DFT results

- the reaction CH2CCH2* → CH2CCH* + H* on Ir(211): non-spin-polarized r²SCAN+rVV10//rev-vdW-DF2 in VASP (remark: the same calculation in rev-vdW-DF2 missed its lab check; these minima needn't be the lowest) ΔE‡_fwd relative to the local minimum adjoining the TS on the reactant side -0.001 eV, Ea,rev from the local minimum directly following the TS 1.026 eV